* RhAl (Pm-3m), W migration by the vacancy mechanism, on Rh's site, paired with a vacancy of Rh, rich limits set by the pure elements or spontaneous vacancies, ignoring other compounds: optB86b-vdW on r2SCAN geometries (remark: the same calculation in r2SCAN missed its lab check; diffusion in real samples may be far faster) Q with thermal equilibrium vacancies (Rh-rich limit) 5.35 eV, Q with thermal equilibrium vacancies (Al-rich limit) 3.62 eV
* amorphous multicomponent oxide with In, Ga and Zn cations in a mole ratio of 3:2:1, O atom (bonded to 2 In, 1 Ga and 1 Zn; 2.73 Å from the defect) at interstitial H (charge -1; as H on metal; nearest metals Zn at 1.8 Å, In at 1.9 Å, Ga at 2.6 Å, Ga at 3.0 Å and In at 3.0 Å): r²SCAN (remark: not checked against measurements; a learned potential made the glass; usually not the lowest form at this charge; without the cell's charged background, about 0.2 eV higher per unit of positive charge; with the core hole its sign may differ) initial-state chemical shift of the O 1s binding energy from its mean in the defect-free film 0.38 eV, initial-state O 1s core-level binding energy shift relative to the same atom in the defect-free structure -0.31 eV
* gaseous Mg(SiMe3)Cl⁺, doublet, cation of: chloro(trimethylsilyl)magnesium: ωB97X-D3(BJ) E_ZPE 3.056 eV
* cleavage of the B–O bond in the borosilicate glass model cluster B(OH)₂-OSi(OH)₃ by aqueous H₃PO₄, no added explicit waters, c(etchant) = 1 mol dm⁻³, via an associative pathway: ωB97M-V/SMD//B3LYP-D4 (remark: this method missed its lab check) Gibbs free energy of association of the separated reactants into the reactant complex at 25 °C 6.3 kJ/mol, Gibbs free energy of the first transition state (B-O bond formation and H transfer) relative to the separated reactants at 25 °C 52.2 kJ/mol, relative Gibbs energy of the intermediate adduct (25 °C, separated reactants taken as zero) 48.9 kJ/mol, Gibbs energy of the B–O cleavage transition state (TS2) at 25 °C measured from the reactants at infinite separation 51.7 kJ/mol, Gibbs free energy of the product complex relative to the separated reactants at 25 °C 19.9 kJ/mol
* fluorine incorporated in place of oxygen in an amorphous In-Zn-O network (In-to-Zn ratio of 1 to 3), at an O site with original Zn–O bonds of 1.99 and 2.02 Å and In–O bonds of 2.13 and 2.30 Å: HSE06 (relaxed in HSE06) (remark: a learned potential made the glass; not checked against measurements; one site in one model; includes a lasting rearrangement of the glass) Fermi level, counted upwards from the conduction band minimum, at which the ion takes two electrons and parts into a neutral O vacancy and a distant ion (charge +1) 0.89 eV
* one Fe adatom at the triangular-microfaceted B step of the Ag(111) surface: transition-state theory on r2SCAN+rVV10 (remark: this method missed its lab check on barriers; only a scale, as the barrier is under 3 kT) k_terrace per path for hopping (T = 25 °C) 1.7e+11 s⁻¹, k_terrace per path for hopping (T = 100 °C) 2.9e+11 s⁻¹, k_terrace per path for hopping (T = 250 °C) 5.1e+11 s⁻¹, k_terrace per path for hopping (T = 400 °C) 7e+11 s⁻¹
* 2H-AlN, complex formed by titanium on the aluminum site and yttrium on the aluminum site (Ti_{Al}–Y_{Al}), ground-state structure at each charge state q: DD-r2SCAN (remark: not checked against measurements) lowest eigenvalue of the elastic dipole tensor in charge state -1, with the Fermi level at the VBM (positive for lattice expansion) 8.4 eV, second-largest principal value of the elastic dipole tensor P_ij at q = -1 with the Fermi level at the valence band edge (positive sign for expansion) 36.9 eV, largest eigenvalue of the defect force-dipole tensor at charge -1, with the Fermi level at the valence band edge (positive when the defect expands the lattice) 37.6 eV
* single Ru adatom on bare rutile TiO2(110): r2SCAN+rVV10 (remark: this method missed its lab check on barriers; the search for paths was incomplete; the adatom is metastable, as it's lower once it enters or rearranges the surface; assumes that the spin changes freely along the path; depends on the slab's thickness) E_a for hopping along the fast-diffusion direction 0.263 eV
* the reaction Cu(hfac)(cod)* → Cu(CF3C(O)CC(CF3)O)(cod)* + H* on Al-terminated θ-CuAl2(001) precovered with 1.6 hfac per nm², 1.83 nm² cell, cod: 1,5-cyclooctadiene, hfac: hexafluoroacetylacetonate: harmonic transition-state theory on r2SCAN+rVV10//rev-vdW-DF2 (remark: the same calculation in rev-vdW-DF2 missed its lab check on clean surfaces' barriers; the surface itself rearranges; the layer rearranges into a higher form than its reference, and a lower one may exist; may be too fast, as any rise to the separated fragments isn't counted) base-10 logarithm of the reaction probability per incident gas molecule at 300 °C, if not blocked by the layer -0.1
* non-crystalline Ta₂O₅ carrying 4.7 OH per nm² of surface, Ti atom (in C9H21O3Ti; bonded to 3 O, and to 3 O of the surface) of the adsorbed product of the step O-H* + Ti(OiPr)4 → O-Ti(OiPr)3* + iPrOH, adsorbed at an areal density of 0.79/nm²: HSE06 ΔSCF on r2SCAN+rVV10 geometries (remark: its lab check passed, but had no case like this; one small patch, and a learned potential made the glass; the surface is metastable, as it has a lower form; its calibration, in a metal, may not carry over; the product may have lower forms; less sure for a transition metal in a compound) E_B(Ti 2p3/2) (adsorbate-free surface E_vac = 0, calibrated to one experimental line) 462.62 eV
* alpha-Al2O3 (R-3c), C on Al's site next to a vacancy of O, net spin 0 μB at charge +1 and 1 μB at charge 0, in a metastable form at charge +1: r²SCAN (remark: it has rearranged away from the named sites; one charge is never the lowest (negative U); this method missed its lab check) (+1/0) thermodynamic transition level above the valence band edge 3.03 eV, (+1/0) thermodynamic transition level below the conduction band edge 4.12 eV
* NiSi(010) (clean surface, Pnma indexing, b = shortest axis), Cl atom (bonded to Ta; Cl-Ta 2.27 Å) of intact adsorbed TaCl5, adsorbed at an areal density of 0.89/nm²: PBEsol ΔSCF on r2SCAN+rVV10 geometries (remark: not checked against measurements; the thin slab distorts; the surface is metastable, as it has a lower form; at best metastable, as a reacted form is lower) ΔE_B(Cl 2p3/2) + Φ(adsorbate-free surface), relative to the average over 5 Cl bonded to Ta in gaseous TaCl₅ -2.28 eV
* elementary step HCOOH* → COOH* + H* on Mo(321) precovered with 2.4 cyclopentadienyl groups per nm², slab area 1.67 × 10⁻¹⁴ cm² per cell: rev-vdW-DF2 (remark: the layer has a lower arrangement that the search missed; the barrier may be far too high, as the path may not begin at the reactant's lowest pose) length of the breaking C-H bond in the transition state 1.39 Å, absolute value of the transition-state imaginary frequency, frozen slab 513 cm-1, net Bader charge on the adsorbate in the activated complex -0.94 e, zero-point energy correction to the forward activation energy -0.09 eV
* InGaZnO₄ in the amorphous phase, Zn atom (bonded to 4 O; 2.34 Å from the defect) at an O vacancy with one H 2.3 Å away (charge -1; as H on metal; the missing O was bonded to 1 In and 2 Ga; the metals nearest to the vacant site are Ga at 1.5 Å, Zn at 1.6 Å, Zn at 2.3 Å, Ga at 2.5 Å and Ga at 3.0 Å): r²SCAN (remark: not checked against measurements; a learned potential made the glass; metals trap two of the electrons, and in HSE06 such forms are almost never as stable as charge +1; without the cell's charged background, about 0.2 eV higher per unit of positive charge; with the core hole its sign may differ) initial-state chemical shift of the Zn 1s binding energy from its mean in the defect-free film 0.65 eV, initial-state Zn 1s core-level binding energy shift relative to the same atom in the defect-free structure 0.27 eV
* Ga-Zn-O in the amorphous phase (Ga:Zn at. ratio 2:1), O atom (bonded to 2 Ga and 1 Zn; 3.73 Å from the defect) at an O vacancy holding two H (charge 0; as two H on metals; the missing O was bonded to 2 Ga and 1 Zn; nearest metals Ga at 1.7 Å, Ga at 1.9 Å, Zn at 2.0 Å, Zn at 3.0 Å and Ga at 3.1 Å): r²SCAN (remark: not checked against measurements; a learned potential made the glass; with the core hole its sign may differ) initial-state chemical shift of the O 1s binding energy from its mean in the defect-free film -0.16 eV, initial-state O 1s core-level binding energy shift relative to the same atom in the defect-free structure 0.02 eV
* alpha-cristobalite SiO₂ (101) surface carrying 4.9 × 10¹⁴ single silanols/cm², band of the O-H stretch of hydrogen-bonded OH bonded to Hf and Si (one mode per cell) at the reacting site after the step O-H* + HfI4 → O-HfI3* + HI, computational cell 1.6 nm² in area: r2SCAN+rVV10 (remark: such values missed their lab check in r2SCAN+rVV10; the product may have lower forms) harmonic vibrational frequency 3491 cm-1, harmonic freq. (deuterated, H → D) 2543 cm-1
* IrO2 (P42/mnm), Cl migration by the interstitial mechanism, at rest Cl takes a site of O and pushes that atom out, in the slowest direction, within the (001) plane: r2SCAN + harmonic transition-state theory (remark: not checked against measurements; one saddle of the network is mostly a move of host atoms, with an assumed prefactor; an unconverged hop may be higher; a lower path may have been missed; most of the impurity would be trapped at vacancies, so a measured diffusivity would be lower; reaching this path from the most stable site may cost more) log10 of the diffusion coefficient in m²/s at 100 °C -21.1, log10 of the diffusion coefficient in m²/s at 400 °C -15.2, log10 of the diffusion coefficient in m²/s at 800 °C -12.6, effective activation energy of diffusivity, −k_B d(ln D)/d(1/T), at 400 °C 0.96 eV, log₁₀[D₀/(m² s⁻¹)] at 400 °C -8.0
* AlPt (P2₁3, cubic), freestanding 0.73-nm-thick (100)-oriented thin film, ordered adsorption of 4.2 Cl atoms per nm² on the upper surface of a film 6 atomic layers thick, both surfaces ending in Al/Pt and cut 0.92 Å above the next Al/Pt layer, current flow at 300 K along the in-plane <100> direction that conducts better: RPBE on rescaled r2SCAN geometries (remark: not checked against measurements) conductance per unit width in the ballistic limit (Fermi energy shifted by -0.2 eV) 3.83 G₀/nm, conductance per unit width in the ballistic limit (Fermi energy shifted by -0.1 eV) 3.58 G₀/nm, conductance per unit width in the ballistic limit (Fermi energy shifted by +0.1 eV) 4.09 G₀/nm, conductance per unit width in the ballistic limit (Fermi energy shifted by +0.2 eV) 4.41 G₀/nm
* amorphous multicomponent oxide with In, Ga and Zn cations in a mole ratio of 1:3:2, Zn atom (bonded to 4 O; to 5 O without the defect; 2.27 Å from the defect) at an O vacancy holding one H (charge +1; as H on metal; the missing O was bonded to 2 Ga and 2 Zn; nearest metals Zn at 1.7 Å, Ga at 1.9 Å, Ga at 2.3 Å, Zn at 2.4 Å and Ga at 3.4 Å): r²SCAN (remark: not checked against measurements; a learned potential made the glass; without the cell's charged background, about 0.2 eV higher per unit of positive charge; with the core hole its sign may differ) initial-state chemical shift of the Zn 1s binding energy from its mean in the defect-free film 0.65 eV, initial-state Zn 1s core-level binding energy shift relative to the same atom in the defect-free structure 0.34 eV
* otherwise H-passivated Si(001)-(2 × 1) surface, reaction SnH3* + H* → SnH2* + H2(g) (elimination from an adsorbed fragment; the group's H leaves with the other site's H) at the two atoms of one dimer (Si-SnH3 and Si-H), simulation box cross-sectional area: 2.36 nm2: HSE06-D3(BJ)//r2SCAN+rVV10 (remark: its k-points omit Γ, so the gap may be too wide) calculated thin-slab band gap including surface states before the reaction 2.41 eV, ε_HOMO of the starting slab relative to the vacuum level -5.65 eV, energy of the slab's lowest unoccupied state relative to the vacuum level before reaction -3.25 eV, calculated thin-slab band gap including surface states at the transition state 1.54 eV
* Hf₀.₅Zr₀.₅O₂ in the polar orthorhombic Pca2_1 structure with Al replacing 3.12% and Gd replacing 3.12% of the cations, charge-balanced by vacancies on 1.56% of the O sites, zero stress, single Hf₁₅Zr₁₅AlGdO₆₃ SQS, lowest-energy unconstrained switching path found, 32 f.u. reversed: GGA-PBEsol (remark: not checked against measurements) transition-state energy for polarization switching, relative to the initial polar state 23.6 meV per formula unit
* the reaction TiCpCl3(g) + 1/2 H2(g) + NH3(g) → TiN(s) + CpH(g) + 3 HCl(g): optB88-vdW//rev-vdW-DF2 (remark: this method missed its lab check, putting depositions too far uphill) ΔE_elec of reaction 1.98 eV, ΔG_rxn (200 °C, each gas at 1 bar) 0.82 eV, ΔG_rxn (300 °C, each gas at 1 bar) 0.64 eV, ΔG_rxn (400 °C, each gas at 1 bar) 0.45 eV
* Ga-Zn-O in the amorphous phase (Ga:Zn at. ratio 1:1), Ga atom (neighbours O at 1.81, 1.88, 1.90 and 2.25 Å; H at 1.66 Å; nearest metal Zn at 2.75 Å; 1.66 Å from the defect) at an O vacancy holding one H (charge -1; as H on metal; the missing O was bonded to 2 Ga and 1 Zn; nearest metals Zn at 1.7 Å, Ga at 1.9 Å, Zn at 2.5 Å, Zn at 3.0 Å and Ga at 3.1 Å): HSE06 on r2SCAN geometries (remark: such values missed their lab check; a learned potential made the glass; metals trap two of the electrons; includes a lasting rearrangement of the glass) ⁷¹Ga NMR quadrupolar coupling parameter C_Q -18.5 MHz, EFG asymmetry parameter η 0.13
* InP (F-43m) with Ca replacing 1.56% of the In atoms (3.1×10²⁰ cm⁻³), ordered doping with neutral centers, lattice parameters constrained to undoped r2SCAN+rVV10 values, excluding spin-orbit coupling: LAK on r2SCAN geometries (remark: the same calculation in HSE06 missed its lab check) calculated doping-induced band gap change between the host-like band edges 0.016 eV